Calculated properties

Calculations on PtRhTe3 (R-3m) with r2SCAN+rVV10 yield a 400–700 nm absorption cross section per volume of a sphere in water in the small-particle limit of 16 μm²/μm³ and a 700–1350 nm absorption cross section per volume of a sphere in water in the small-particle limit of 6.2 μm²/μm³. With r2SCAN+U, we obtain for CuPdP2O7 (C2) a T_CW of -49 K. Calculations on Mn3Ni7Ge2 (I4/mmm) with r2SCAN yield an unscreened intraband plasma energy of 4.36 eV, a lowest principal unscreened plasma frequency of 3.89 eV, a ħω of the lowest plasmon of 17.22 eV, a quasi-static Q_LSPR (−ε_1/ε_2) at 633 nm of 0.02, a solar absorptance of an opaque sample of 39 % and a light transmittance τ_v of a 10 nm layer of 22 %. Calculations on C9H11Br2NO5 (P-1) with r2SCAN+rVV10 yield an effective hole mass along a direction 5 degrees from the crystallographic b axis of 1.6 m_0, a hole eff. mass (22° from [1−11]) of 17 m_0 and a hole eff. mass (21° from [10−1]) of 22 m_0. With HSE06, we obtain for Ni12In3Sb (P4/mmm) a size of the largest magnetic moment inside any nickel atomic sphere of 0.70 μB. Calculations on VIr3Ga2 (P4/mmm) with r2SCAN yield a V 3d orbital occupancy per atom of 3.8, a DOS-weighted average of E − E_F over occupied V 3d states of -2.43 eV, an Ir 5d orbital occupancy per atom of 8.0, a DOS-weighted average of E − E_F over occupied Ir 5d states of -3.40 eV, a Ga 4s orbital occupancy per atom of 1.0 and a DOS-weighted average of E − E_F over occupied Ga 4s states of -8.48 eV. Calculations on Y6Ga2Al (P-62m) with r2SCAN yield a maximum ρλ over the transport axes of 53.8 ×10⁻¹⁶ Ω m² and a degree of transport spin polarisation of 41 %. With r2SCAN+rVV10, we obtain for SrCeCuSe2S (Cmcm) an electron effective mass m* of 0.72 m_0.